Hf3TiC4 (Cmmm) by PBEsol+DMFT → maximum dynamically screened moment of a d shell in the paramagnetic state 0.000 μB, maximum equal-time d-shell moment 1.469 μB, m*/m_band 1.013
MgYNiCu (F-43m), on the lattice of MgScNiCu by PBEsol+DMFT → maximum dynamically screened moment of a d shell in the paramagnetic state 0.062 μB, maximum equal-time d-shell moment 0.949 μB, m*/m_band 1.102
TiFeCoSi (F-43m) by PBEsol+DMFT → maximum dynamically screened moment of a d shell in the paramagnetic state 0.498 μB, maximum equal-time d-shell moment 1.691 μB, m*/m_band 1.771
Ta2CrIr (P4/mmm), at 4 GPa by PBEsol+DMFT → maximum dynamically screened moment of a d shell in the paramagnetic state 0.000 μB, maximum equal-time d-shell moment 1.732 μB, m*/m_band 1.028
ScCo2Sn (Fm-3m), at 10 GPa by PBEsol+DMFT → maximum dynamically screened moment of a d shell in the paramagnetic state 0.432 μB, maximum equal-time d-shell moment 1.405 μB, m*/m_band 1.889
NbS2 (niobium(IV) sulfide) (P6_3/mmc) by PBEsol+DMFT → maximum dynamically screened moment of a d shell in the paramagnetic state 0.261 μB, maximum equal-time d-shell moment 1.688 μB, m*/m_band 1.145
Rh3PdGa2 (P2/m) by PBEsol+DMFT → maximum dynamically screened moment of a d shell in the paramagnetic state 0.103 μB, maximum equal-time d-shell moment 1.219 μB, m*/m_band 1.182
rhombohedral BiFeO3 (R3c), -1% biaxial strain in the (10-10) plane by PBEsol+DMFT → maximum dynamically screened moment of a d shell in the paramagnetic state 4.682 μB, maximum equal-time d-shell moment 4.711 μB
Rb2NiBr5 (I4mm) by PBEsol+DMFT → maximum dynamically screened moment of a d shell in the paramagnetic state 1.043 μB, maximum equal-time d-shell moment 1.404 μB
α-titanium by PBEsol+DMFT → maximum dynamically screened moment of a d shell in the paramagnetic state 0.138 μB, maximum equal-time d-shell moment 1.679 μB, m*/m_band 1.212
Ta4NiCo (I422), +1.5% uniaxial strain along [001] by PBEsol+DMFT → maximum dynamically screened moment of a d shell in the paramagnetic state 0.082 μB, maximum equal-time d-shell moment 1.443 μB, m*/m_band 1.056
TaNb3Se2 (P4mm) by PBEsol+DMFT → maximum dynamically screened moment of a d shell in the paramagnetic state 0.117 μB, maximum equal-time d-shell moment 1.725 μB, m*/m_band 1.094
Pb2MnTeO6 (Fm-3m), on the lattice of Ba2MnTeO6 by PBEsol+DMFT → maximum dynamically screened moment of a d shell in the paramagnetic state 4.805 μB, maximum equal-time d-shell moment 4.825 μB
TaZrMo4 (F-43m), on the lattice of HfZrMo4 by PBEsol+DMFT → maximum dynamically screened moment of a d shell in the paramagnetic state 0.000 μB, maximum equal-time d-shell moment 1.768 μB, m*/m_band 1.074
CrCu3Te2Se2 (Cmm2) by PBEsol+DMFT → maximum dynamically screened moment of a d shell in the paramagnetic state 1.657 μB, maximum equal-time d-shell moment 2.528 μB, m*/m_band 2.739
Pd3AgAuSn (Pm) by PBEsol+DMFT → maximum dynamically screened moment of a d shell in the paramagnetic state 0.010 μB, maximum equal-time d-shell moment 0.650 μB, m*/m_band 1.017
TiNbCr4 (F-43m) by PBEsol+DMFT → maximum dynamically screened moment of a d shell in the paramagnetic state 0.163 μB, maximum equal-time d-shell moment 1.995 μB, m*/m_band 1.238
Mo3S4Se2 (Cm) by PBEsol+DMFT → maximum dynamically screened moment of a d shell in the paramagnetic state 0.161 μB, maximum equal-time d-shell moment 1.774 μB, m*/m_band 1.139
Ta3RuVN5 (P3m1) by PBEsol+DMFT → maximum dynamically screened moment of a d shell in the paramagnetic state 0.580 μB, maximum equal-time d-shell moment 1.806 μB, m*/m_band 1.362
Ag3TiAl4 (P4/mmm) by PBEsol+DMFT → maximum dynamically screened moment of a d shell in the paramagnetic state 0.214 μB, maximum equal-time d-shell moment 1.629 μB, m*/m_band 1.091
ZrPd2Ga (P6_3/mmc) by PBEsol+DMFT → maximum dynamically screened moment of a d shell in the paramagnetic state 0.003 μB, maximum equal-time d-shell moment 0.794 μB, m*/m_band 1.007
L10 VPt by PBEsol+DMFT → maximum dynamically screened moment of a d shell in the paramagnetic state 0.358 μB, maximum equal-time d-shell moment 1.942 μB, m*/m_band 1.395
NbNiAs (P-62m) by PBEsol+DMFT → maximum dynamically screened moment of a d shell in the paramagnetic state 0.149 μB, maximum equal-time d-shell moment 1.740 μB, m*/m_band 1.191
RhIr7 (Fm-3m) by PBEsol+DMFT → maximum dynamically screened moment of a d shell in the paramagnetic state 0.086 μB, maximum equal-time d-shell moment 1.278 μB, m*/m_band 1.019